Calculated properties

compound; system; theory; remark; result
atomic Br adsorbed on N/Ti-terminated TiN(100); -; rev-vdW-DF2; -; shortest Br–Ti bond length between adsorbate and surface 2.54 angstrom
SiBr3Cl adsorbed on the Si-terminated TiSi(210) surface (b < c < a); -; rev-vdW-DF2; -; "shortest Br–Ti bond length between adsorbate and surface 2.77 angstrom; Cl-Si bond length of the adsorbed species 2.05 angstrom; longest Si-Br bond length in the adsorbate 2.29 angstrom"
Br2 on clean C54-TiSi2(001); coverage 0.64 per nm², reacted: split into 2 × Br (on Ti), 1 Br-Br bond opened; RPBE; "the thin slab distorts; the surface is metastable, as it has a lower form"; shortest bond from adsorbate Br to surface Ti 2.45 angstrom